DFT results

amorphous SiO2 with 4.1 OH per nm², reaction [C2H3O2]* + CoCp2 → C5H5* + [C2H3O2]Co(C5H5) (CoCp2 = bis(cyclopentadienyl)cobalt) at a full inhibitor layer of acetic acid (bound by AcOH + OH* → C2H3O2* + H2O; 3.4 per nm²), less one molecule per cell,, 1.45 nm² cell, gas at 10 Pa
functional: transition-state theory on HSE06-D3(BJ)//r2SCAN+rVV10
remark: not checked against measurements; a higher saddle may lie on the way; from a constrained structure, not a true saddle; one patch of a glass that a learned potential made; the slab has a lower form; with estimated vibrations
log10(r$_{net}$ / s⁻¹) per site at 150 °C, competing reactions neglected: -21.7
log10(r$_{net}$ / s⁻¹) per site at 250 °C, competing reactions neglected: -17.8
log10(r$_{net}$ / s⁻¹) per site at 350 °C, competing reactions neglected: -15.1

a-Si$_{3}$N$_{4}$ with 4.3 NH$_{2}$/nm² and 4.3 NH/nm², reaction [C2H3O2]* + Mo(C6H6)2 → [C2H3O2]Mo(C6H6)* + C6H6 at a full inhibitor layer of acetic acid (bound by AcOH + NH2* → C2H3O2* + NH3; 4.3 per nm²), 1.16 nm² surface unit cell, gas-phase pressure of 10 Pa
functional: transition-state theory on rev-vdW-DF2//r2SCAN+rVV10
remark: not checked against measurements; a structure isn't fully relaxed; from a constrained structure, not a true saddle; its edge-sharing tetrahedra may be unusually reactive; one patch of a glass that a learned potential made; the product can fall back, so it assumes a further step that takes 1 s; the slab has a lower form; the true top may be higher; with estimated vibrations
log10(r$_{net}$ / s⁻¹) per site at 150 °C, competing reactions neglected: -13.3
log10(r$_{net}$ / s⁻¹) per site at 250 °C, competing reactions neglected: -10.2
log10(r$_{net}$ / s⁻¹) per site at 350 °C, competing reactions neglected: -8.0

pristine W(110), reaction HfCp(NMe2)3 → C11H22HfN3* + H* (by C-H scission; HfCp(NMe2)3 = (cyclopentadienyl)tris(dimethylamido)hafnium) at a full inhibitor layer of trimethoxy(phenyl)silane (bound by SiPh(OMe)3 → SiC9H13O3* + ½ H2; 1.3 per nm²), less one molecule per cell,, 1.48 nm² surface unit cell, gas-phase pressure of 10 Pa
functional: transition-state theory on optB88-vdW//r2SCAN+rVV10
remark: not checked against measurements; a spectator ligand has slipped on or left its metal; an unconfirmed saddle; assumes that the H is carried off; with estimated vibrations
log10(r$_{net}$ / s⁻¹) per site at 150 °C, competing reactions neglected: 4.1
log10(r$_{net}$ / s⁻¹) per site at 250 °C, competing reactions neglected: 3.6
log10(r$_{net}$ / s⁻¹) per site at 350 °C, competing reactions neglected: 2.1